DFT results

We ran ωB97X-D3(BJ) on gaseous IrCp(vtms)(CO)⁻ (doublet, anion of: carbonyl(cyclopentadienyl)(vinyltrimethylsilane)iridium) (remark: the ion is at best metastable) and found that its Hirshfeld charge on the Ir atom is 0.12 e, its Hirshfeld charge on the cyclopentadienyl ligand is -0.47 e, its Hirshfeld charge on the vinyltrimethylsilane ligand is -0.40 e, its Hirshfeld charge on the carbonyl ligand is -0.25 e, its Hirshfeld spin population on the Ir atom is 0.48 and its Hirshfeld spin population on the cyclopentadienyl ligand is 0.31.